Computed values

compound	space group	theory	result
Lu<sub>6</sub>RhN<sub>4</sub>(112)	I4/mmm, tetragonal	r2SCAN	surface energy 1.32 J/m²
Zr<sub>4</sub>N<sub>5</sub>(101)	C2/m, monoclinic	PBEsol	work function 3.17 eV